{"formula": "LaYSc2", "sg": "Cmmm, orthorhombic", "xc": "r²SCAN", "reflectance at 450 nm [%]": 58, "reflectance at 550 nm [%]": 61, "reflectance at 633 nm [%]": 61, "reflectance at 650 nm [%]": 62}
{"formula": "VCoRhZn", "sg": "F-43m, cubic", "xc": "r²SCAN", "reflectance at 450 nm [%]": 62, "reflectance at 550 nm [%]": 64, "reflectance at 633 nm [%]": 62, "reflectance at 650 nm [%]": 61}
{"formula": "Ti4VH10", "sg": "I4/m", "xc": "r²SCAN", "reflectance at 450 nm [%]": 47, "reflectance at 550 nm [%]": 52, "reflectance at 633 nm [%]": 56, "reflectance at 650 nm [%]": 57}
{"formula": "LaRuGa2", "sg": "P21/m", "xc": "r²SCAN", "reflectance at 450 nm [%]": 50, "reflectance at 550 nm [%]": 54, "reflectance at 633 nm [%]": 54, "reflectance at 650 nm [%]": 53}